When the recoil ejection of HfF5 from the surface of reconstruction of clean monoclinic HfO<sub>2</sub>(001) in which 2 F were then put in place of O at 8.5 per nm² (outward-normal kick to the whole HfF<sub>5</sub> group incl. shared ligands, 1 Hf-O, 1 Hf-F and 5 F-Hf bonds to the surface, Hf 1.57 Å below the highest atom, 1.06 nm² cell, 0 K) is calculated with RPBE on r²SCAN geometries (remark: not checked against measurements), the ΔE for removal of neutral HfF<sub>5</sub> to infinity (all atoms frozen) is 10.53 eV.